Computed values

With one-shot HSE06 on r2SCAN+rVV10 orbitals and geometries, we obtain for a free-standing (011) film of 8 cation layers cut from monoclinic (P21/c) ZrO2 (with 1 × (3 O replaced by 2 N) on each face per 38 Å² cell) (remark: this method missed its lab check; the k-mesh can miss a band edge) an ionisation energy I from bulk E_v (mean of top and bottom faces) of 6.56 eV.
With RPBE on rescaled r2SCAN geometries, we obtain for the Si-N pair (Si on Cu's site and interstitial N) in copper (Fm-3m) (108-site supercell) (remark: not checked against measurements; only an order of magnitude, with no vibrational entropy) a log10 of the equilibrium association constant K = [XY]/([X][Y]) in dilute solution at 100 °C (pair and free-solute concentrations per host atom) of 7.6 and a log10 of the equilibrium association constant K = [XY]/([X][Y]) in dilute solution at 400 °C (pair and free-solute concentrations per host atom) of 4.6.
With r2SCAN meta-GGA, we obtain for one added water molecule (whole or as two hydroxyls) in amorphous In-Zn oxide (In:Zn = 1:3) (Fermi level at the conduction band minimum, against water vapour) (remark: a learned potential made the glass; not checked against measurements, and a related check on crystals missed; without dispersion; the sites that gave a value needn't be typical) a standard deviation over sites beside voids of the formation energy (charge 0, as a whole molecule) of 0.30 eV.
With r2SCAN meta-GGA, we obtain for a Ga atom (bonded to 4 O and 1 H; to 4 O without the defect; 1.70 Å from the defect) at interstitial H (charge -1; as H on metal; nearest metals Zn at 1.7 Å, Ga at 1.7 Å, Zn at 2.9 Å, Zn at 3.0 Å and In at 3.3 Å) in amorphous InGaZnO_x (In/Ga/Zn molar ratio 1/1/2) (remark: not checked against measurements; a learned potential made the glass; usually not the lowest form at this charge; includes a lasting rearrangement of the glass; without the cell's charged background, about 0.2 eV higher per unit of positive charge; with the core hole its sign may differ) an initial-state Ga 1s binding energy relative to the average for gallium in the defect-free film of -0.28 eV and a ΔE_B(Ga 1s, initial state) with respect to the same site in the defect-free cell of -0.27 eV.
Calculations on As2Ru2Sr (I4/mmm) (r2SCAN structure) with LAK + Boltzmann transport with a constant mean free path (remark: the same calculation in r2SCAN missed its lab check; the mean Hall coefficient's sign depends on the scattering that is assumed) yield an initial slope dρ_H/dB of the ordinary Hall resistivity for B ∥ a at 295 K (negative if electron-like) of 4.79 ×10⁻¹⁰ m³/C, a low-field ordinary Hall coefficient R_H at 295 K for B ∥ c of -5.43 ×10⁻¹⁰ m³/C and an orientation-averaged normal Hall coefficient at 295 K (low field, negative for n-type conduction) of 1.38 ×10⁻¹⁰ m³/C.
With RPBE//PBE0-D3(BJ), we obtain for the gas-phase reaction CH3C(CH3)NC(CH3)O → CH3C(CH3)NCO + CH3 a ΔH_rxn at 298 K of 251.1 kJ/mol.
With CCSD(T)//ωB97X-D3(BJ), we obtain for the gas-phase ion-pair formation e⁻ + CH2=CMeCOOMe → CH3C(CH2)C(O)OCH2⁺ + H⁻ + e⁻ (parent molecule: methyl methacrylate) (remark: not checked against measurements) a reaction threshold energy from thermochemistry at 0 K of 10.52 eV.
Calculations on Si on N's site in β-Si3N4 (P63/m) (charge +2, spin 1/2, on the N site with 3 Si at a mean 1.73 Å, about C1 symmetry) with HSE06 hybrid DFT yield a sum of N atomic spin populations of 0.42 electrons and a sum of Si atomic spin populations of 0.58 electrons.
Calculations on an In atom (with a share of the trapped electrons; neighbours O at 2.14, 2.16, 2.45 and 2.48 Å; nearest metal In at 2.97 Å; 2.95 Å from the defect) at interstitial H (charge -1; as a hydroxyl; nearest metals Zn at 2.5 Å, In at 2.8 Å, Ga at 2.9 Å, In at 2.9 Å and Ga at 3.5 Å) in low-density a-InGaZnO4 (ρ = 4.75 g/cm³) with LAK on r2SCAN geometries (remark: such values missed their lab check, which had only other elements; a learned potential made the glass; it may ionize in a larger cell; metals trap two of the electrons, and in HSE06 such forms are almost never as stable as charge +1; includes a lasting rearrangement of the glass) yield a quadrupole coupling constant C_Q of ¹¹⁵In of 349 MHz and an EFG asymmetry parameter η of 0.70.
Calculations on the Mo(110)/Cu(111) (bcc/fcc) contact with an interlayer of 7.8 Cl atoms per nm² (listed from the bottom up, matched at 11:14 surface cells, strained by up to 1.7%, each crystal's close-packed rows turned from the last one's by 4°) with PBEsol + Landauer transport (remark: the same calculation in r2SCAN missed its lab check on sharp joins of pure metals; an idealized interface) yield an areal resistance of 1.93 fΩ m², a mean reflection coefficient for electrons arriving from the bottom Mo layer of 70.1 %, a mean probability of electron backscattering into the upper Cu for incidence from that side of 67.9 % and an area-normalised Landauer conductance, G/A of 0.3574 ×10¹⁵ S/m².
Calculations on the reaction B-O + NH3 → B-NH2 + H-O of one molecule with one B-O bond in BSG (Si30B8O72, B:Si = 4:15) (at one 1.37 Å bond picked for a low product, with the attacked B bonded to 3 O, and the leaving O to 2 B at an angle of 130° to the bond) with r2SCAN on r2SCAN+rVV10 geometries (remark: barely checked against measurements; the glass is a bond-switching model; probably about 0.2 eV too low, to judge by coupled cluster on molecules) yield a TS energy (relative to the isolated molecule and bare glass) of 0.55 eV and an energy barrier relative to the most stable pre-reaction complex at the bond of 1.38 eV.
Calculations on the reaction Zn(CH3)2(g) + H* → ZnCH3* + CH4(g) (exchange with a surface group; the molecule's C atom bonds to the surface group's H atom, and the rest of the molecule stays on the surface) at a surface P atom on H-covered GaP(001)-2×2 (one H on each dimer, 1.18 nm² cell) with rev-vdW-DF2//r2SCAN+rVV10 (remark: not checked against measurements) yield a ΔE‡ (from the adsorbed state) of 0.94 eV, a transition-state energy relative to the separated reactants of 0.56 eV, an activation energy of the reverse reaction starting from the adsorbed products of 1.78 eV and an overall reaction barrier, maximum energy rise from any state to a subsequent state, including product desorption of 0.94 eV.
With r2SCAN+rVV10, we obtain for adsorbate-free Au(100) (1.34 nm² cell) a work function of 5.12 eV.
With a collision-limit estimate on r2SCAN-D4//PBE0-D3(BJ), we obtain for the gas-phase reaction InFCl2 → InCl2 + F (remark: not checked against measurements) a log10 of the upper limit to the high-pressure-limit rate constant (s⁻¹) at 200 °C of -30.6, a log10 of the upper limit to the high-pressure-limit rate constant (s⁻¹) at 300 °C of -22.3 and a log10 of the upper limit to the high-pressure-limit rate constant (s⁻¹) at 400 °C of -16.5.
With r2SCAN+rVV10, we obtain for the etch step (*Si)2(*SiH)Si(CH3) + HF(g) → (*Si)2SiF(CH3) + *SiH2 (HF breaking the Si-Si dimer bond) on (2×1)-reconstructed Si(100) surface with each dimer atom capped by a single H (1.18 nm² cell) a Si-F distance at the transition state (a bond that the reaction forms) of 2.08 Å, a Si-H distance at the transition state (a bond that the reaction forms) of 1.86 Å, a fluorine–hydrogen separation in the transition state for the bond that breaks of 1.11 angstrom, a TS bond distance of the Si–Si bond cleaved in the reaction of 3.10 angstrom and a lower bound for the imaginary wavenumber at the transition state of 627 cm^-1.
With HISS, we obtain for the point defect As_Ga in gallium(III) nitride (net spin 1 μB at charge +1 and 0 μB at charge 0) (remark: one charge is never the lowest (negative U); this method missed its lab check) a (0/1+) thermodynamic transition level above the valence band edge of 2.79 eV and a (0/1+) thermodynamic transition level below the conduction band edge of 1.26 eV. When GaN (P63mc) is measured, the defect level above the valence band is 0.6 eV (for As, donor-like state, approximate value).
Calculations on ruthenium aluminide (Pm-3m) (in compression along [111], other stresses relaxed) with r2SCAN meta-GGA yield an E (small strain) of 335 GPa.
Calculations on the point defect Ge_Zn in zinc telluride with DD-RSH-CAM yield a nearest-neighbour distance d_NN of Ge (neighbour: Te), charge +2 of 2.60 angstrom, an off-centre displacement of the Ge atom at charge +2 of 0.02 angstrom, a nearest-neighbour distance d_NN of Ge (neighbour: Te), charge +1 of 2.70 angstrom, an off-centre displacement of the Ge atom at charge +1 of 0.04 angstrom, a nearest-neighbour distance d_NN of Ge (neighbour: Te), charge 0 of 2.77 angstrom and an off-centre displacement of the Ge atom at charge 0 of 0.43 angstrom.
With rev-vdW-DF2 on r2SCAN+rVV10 geometries, we obtain for one Xe atom in H-free amorphous silicon oxycarbide with 9 at.% C (Si42C10O64 model) (at one cell's lowest site, centred 3.55 Å from the nearest atom of the undisturbed glass, closest contact Xe to O 3.56 Å) (remark: not checked against measurements; the glass is a bond-switching model) a binding energy of the dissolved species in the host (free gas as zero, negative if bound) of -0.43 eV.
Calculations on a Ga atom (bonded to 6 O; 3.96 Å from the defect) at an O vacancy (charge 0; the missing O was bonded to 1 In and 2 Ga; nearest metals Ga at 1.2 Å, In at 1.9 Å, Ga at 2.1 Å, Ga at 3.3 Å and Zn at 3.4 Å) in amorphous In-Ga-Zn oxide (In:Ga:Zn = 2:1:2) with r2SCAN meta-GGA (remark: such values missed their lab check; a learned potential made the glass; it may ionize in a larger cell) yield a ⁷¹Ga C_Q of 12.2 MHz and an EFG asymmetry parameter η of 0.20.
Calculations on atomic O on the ferromagnetic Co(0001) surface (2.1 O atoms/nm², most stable site) with RPBE on rescaled rev-vdW-DF2 geometries (remark: the same calculation in rev-vdW-DF2 missed its lab check on pure metals) yield an adsorption energy of O relative to H2O(g) − H2(g) (negative = exothermic) of 0.00 eV.
Calculations on the reaction O-H* + WF6 → O-WF5* + HF on amorphous SiO2 film surface with an areal OH density of 4.1/nm² (1.45 nm² cell) with HSE06-D3(BJ)//r2SCAN+rVV10 (remark: not checked against measurements; one patch of a glass that a learned potential made; the slab has a lower form) yield a final-state energy with products adsorbed, relative to reactants at infinite separation of 0.02 eV, an overall reaction energy, separated reactants to separated products of 0.04 eV and a gaseous product desorption energy of 0.01 eV.
With r2SCAN+rVV10 on rescaled rev-vdW-DF2 geometries, we obtain for Ga in place of one Ni atom 0.7 Å below the Ni-terminated δ-Ni2Si(100) surface (axes b < a < c, Ga relaxes off the site) (remark: the same calculation in rev-vdW-DF2 missed its lab check on pure metals; reference state: a host atom moved far off its site) an energy of the impurity at this site relative to the same kind of site 3.8 Å deep (negative means more stable here) of -1.14 eV.
With r2SCAN+rVV10, we obtain for the reaction O-H* + HfCp(NMe2)3 → O-Hf(C5H5)(NMe2)2* + HNMe2 (HfCp(NMe2)3 = (cyclopentadienyl)tris(dimethylamido)hafnium) at a full inhibitor layer of butanoic acid (bound by nPrCOOH + OH* → C4H7O2* + H2O; 5.0 per nm²), less one molecule per cell, on amorphous HfO2 with 6.7 OH per nm² (1.19 nm² cell) (remark: not checked against measurements; a surface atom is drawn up, over an unknown barrier; an unconfirmed saddle; one patch of a glass that a learned potential made) a transition-state energy relative to the separated reactants of 0.91 eV, a barrier height measured from the adsorbed state of 1.88 eV and a ΔE_TS = E_TS(with inhibitor) − E_TS(without inhibitor), best site on each surface of 2.64 eV.
Calculations on the surface reaction SiN(CH3)2* → N(CH3)2* + Si* on the Si-terminated NiSi2(111) surface with optB88-vdW//rev-vdW-DF2 (remark: not checked against measurements) yield a Δ_rE for separately adsorbed species of -0.17 eV.
Calculations on wz-ZnO with a cation-site Cd concentration of 25% ((0001) film at +1% biaxial strain, one quasi-random Zn36Cd12O48 cell, single domain) with r2SCAN meta-GGA (remark: the same calculation in r2SCAN+rVV10 missed its lab check) yield a d33,f along the film normal of 9.34 pm/V.
Calculations on a Ga atom (neighbours O at 1.85, 1.89, 1.97 and 2.20 Å; H at 1.71 Å; nearest metal Ga at 2.82 Å; 1.71 Å from the defect) at an O vacancy holding one H (charge +1; as H on metal; the missing O was bonded to 1 In, 1 Ga and 1 Zn; nearest metals Zn at 1.7 Å, Ga at 2.0 Å, In at 2.6 Å, Ga at 3.1 Å and Ga at 3.2 Å) in amorphous InGaZnO_x (In/Ga/Zn molar ratio 1/3/2) with LAK ΔSCF on r2SCAN geometries (remark: not checked against measurements; a learned potential made the glass; without the cell's charged background, about 0.2 eV higher per unit of positive charge) yield a Ga 2p chemical shift in binding energy, referenced to the average of all Ga sites in the defect-free film of 0.43 eV.
Calculations on the gas-phase dissociation PH(SiH3)⁺ (rearranged) → PH⁺ + SiH3 with ωB97M-V//ωB97X-D3(BJ) (remark: not checked against measurements) yield a dissociation energy D_0 of 5.21 eV.
With PBE0-D3(BJ), we obtain for the gas-phase reaction GeF4 + H2O → GeF3(OH) + HF (remark: not checked against measurements; the barrier from the reactants' complex may be much higher) a ΔH‡ (298 K), one step, relative to separated reactants of 44.5 kJ/mol and a ΔS‡ (298 K, 1 bar), one step, relative to separated reactants of -135 J/(mol K).
Calculations on gaseous Ti(CH2SiMe3)Cl3⁺ (doublet, cation of: trichloro(trimethylsilylmethyl)titanium) with ωB97X-D3(BJ) (remark: the ion is at best metastable) yield a ZPE of 3.848 eV.
With GGA-PBEsol, we obtain for a single W adatom on Mo(110) with W in a quarter of its top layer (remark: the same calculation in r2SCAN+rVV10 missed its lab check on metal adatoms; the added element's arrangement is assumed) an adsorption energy referenced to the isolated gas-phase atom (negative if bound) of -7.378 eV.
Calculations on the gas-phase reaction IrCl3 + NH3 → IrCl2(NH2) + HCl with transition-state theory on ωB97M(2)//PBE0-D3(BJ) (remark: not checked against measurements; the products need a change of spin; the barrier from the reactants' complex may be much higher) yield a log10(k′/s⁻¹), with k′ the pseudo-first-order rate constant at 100 Pa co-reactant and 200 °C of 2.4, a log10(k′/s⁻¹), with k′ the pseudo-first-order rate constant at 100 Pa co-reactant and 300 °C of 2.5 and a log10(k′/s⁻¹), with k′ the pseudo-first-order rate constant at 100 Pa co-reactant and 400 °C of 2.7.